- O–Si⁴⁺–O hop of Na around site 90 (∠Si–O–Si = 141° and 158°) in model A of a-SiO₂: HSE06 (VASP, on relaxed structures, mesh: 1, repeats: 2x2x1) Em 0.85 eV